compound & space group & theory & formation energy per atom [eV per atom] \\
\hline
cubic YCu3Ti4O12 & Im-3 & DFT (r2SCAN) & -2.7 \\
monoclinic V6O5F19 & Cm & r²SCAN+U+rVV10 & -2.7 \\
CaNi4O6 & Cmcm & DFT (r2SCAN) & -1.5 \\
orthorhombic V3Mo2B6 & Cmmm & DFT (r2SCAN) & -0.7 \\
tetragonal SrMg4Ge3 & P4/mmm & DFT (r2SCAN) & -0.5 \\
tetragonal ScTiP & P4/nmm & DFT (r2SCAN) & -1.2 \\
cubic BaSrCaMoO6 & F-43m & DFT (r2SCAN) & -2.9 \\
AlB2-type ThNi2 & - & DFT (r2SCAN) & -0.4 \\
orthorhombic FePd4Pt5 & Cmmm & DFT (r2SCAN) & -0.2 \\
Sr2NdSmMn4O12 & Cm & DFT (r2SCAN) & -2.8 \\
rhombohedral Pd3Se8 & R-3 & DFT (r2SCAN) & -0.2 \\
orthorhombic Na4Ba3P4 & Immm & r²SCAN+rVV10 & -0.9 \\
PtAg2 & P-3m1 & DFT (r2SCAN) & 0.0 \\
cubic Pd7Zn & Fm-3m & DFT (r2SCAN) & -0.2 \\
Ca3TeO6 & R-3 & DFT (r2SCAN) & -2.6 \\
Tl2SnCl6 & Fm-3m & r²SCAN+rVV10 & -1.3 \\